formula & space group & case & theory & remark & result \\
\hline
Si(100)-(2×1), with one H on each dimer atom & - & band of the rock of CH3 bonded to C (mixed with the skeletal bend at Mo bonded to three N and Si; skeletal bend at C bonded to three C and N; the 4th highest in wavenumber of 5 such; one mode per cell) at the reacting site after the step Si-H* + Mo(NtBu)2(NMe2)2 → Si-Mo(NtBu)2(NMe2)* + HNMe2, 1.2 nm² cell & DFT (PBEsol) & the product may have lower forms & harmonic normal-mode frequency 527 cm^-1 \\
the reaction AlCl3* → AlCl2* + Cl* on Al/Ir-terminated IrAl(110) precovered with 2.9 PF3 per nm² & - & 1.02 nm² cell & optB88-vdW//rev-vdW-DF2 & the same calculation in rev-vdW-DF2 missed its lab check on clean surfaces' barriers; the clean surface's value is doubtful & TS energy shift, covered minus clean surface, gas-referenced -0.03 eV \\
CH$_{3}$C(CH$_{3}$)CH$_{3}$(a) → CH$_{3}$C(CH$_{2}$)CH$_{3}$(a) + H(a) on the Al-terminated (100) face of NiAl & - & - & rev-vdW-DF2 & not checked against measurements & ΔE$_{rxn}$ (species adsorbed separately) -0.43 eV \\
amorphous gallium zinc oxide with an atomic Ga:Zn ratio of 1:1 & - & O atom (bonded to 2 Ga and 1 Zn; 2.85 Å from the defect) at an O vacancy (charge 0; the missing O was bonded to 1 Ga and 2 Zn; nearest metals Ga at 1.4 Å, Zn at 1.5 Å, Zn at 1.8 Å, Ga at 3.3 Å and Ga at 3.4 Å) & LAK on r2SCAN geometries & such values missed their lab check; a learned potential made the glass; the sign means little, as η is near 1 & ¹⁷O quadrupolar coupling constant C_Q 4.00 MHz \\
amorphous Al2O3 with 7.2 OH per nm² & - & F atom (in F2S; bonded to S; one of 2 alike) of reacted SF4 (split into F2OS (with O from the slab, with no bond to the surface), HF (with H from the slab, with no bond to the surface) and F (on Al)), coverage 0.90 per nm² & HSE06 ΔSCF on r2SCAN+rVV10 geometries & not checked against measurements; one small patch, and a learned potential made the glass; the surface is metastable, as it has a lower form; other products may be lower & F 1s binding energy shift with respect to the mean F bonded to S in the free SF$_{4}$ molecule (4 atoms) -1.82 eV \\
aqueous conversion of [TeF3(OH)(H2O)] (square pyramidal, singlet) to [TeF3(OH)(H2O)2] (pentagonal pyramidal, singlet) & - & H₂O(l) used to balance the equation & ωB97M-V/SMD//B3LYP-D4 with 12 explicit outer waters and a learned potential's vibrations & not checked against measurements; unsure by about 10 kJ/mol & change in standard Gibbs free energy at 25 °C 5.0 kJ/mol \\
magnesium monoxide (MgO) & Fm-3m & niobium substituting for magnesium (NbMg), charge +1, spin 1, about D4h symmetry, nucleus: O with 6 Mg at 2.07 to 2.11 Å, 4.71 Å from the atom with the most spin, mean of 8 alike & r2SCAN on HSE06 geometries & - & ¹⁷O NQCC 0.13 MHz; site spin magnetisation (Voronoi-cell integration) 0.001 electrons \\
zinc-blende ZnSe & F-43m & Ca on Zn's site & DD-RSH-CAM & - & only thermodynamically stable charge state 0.00 e \\
gas-phase ion-pair formation e⁻ + LaH(tBu)2 → LaH(tBu)⁺ (rearranged) + tBu⁻ + e⁻ & - & - & r2SCAN-D4//ωB97X-D3(BJ) & not checked against measurements & 0 K thermochemical threshold energy 7.26 eV \\
gaseous Mo(BCl2O)Cl4 & - & - & ωB97X-D3(BJ) & - & electric dipole moment 0.93 D \\
bare Al(111) & - & ordered monolayer of the amine C18H39N (R-NH2 → RNH2*, R = octadecyl), 4.84 molecules per nm², 1 per cell & r2SCAN+rVV10 on rev-vdW-DF2 geometries & not checked against measurements; a thicker slab binds a little more weakly & reaction energy per molecule relative to the uncoated surface and gas-phase molecules (negative = favorable) -2.03 eV \\
monoclinic hafnium(IV) oxide & P2$_{1}$/c & nitrogen–calcium defect pair (NO–CaHf), charge +2, spin 1/2, on the O site with 3 Hf at a mean 2.08 Å, about C1 symmetry, nucleus: O with 3 Hf at 2.13 to 2.20 Å and 1 Ca at 2.32 Å, 2.68 Å from the atom with the most spin & r2SCAN on HSE06 geometries & in a test radical the isotropic part was over 25% off the all-electron value & ¹⁷O Fermi contact term -4.29 MHz; axial component of the ¹⁷O hyperfine tensor, (A∥ − A$_{iso}$)/2 -3.59 MHz \\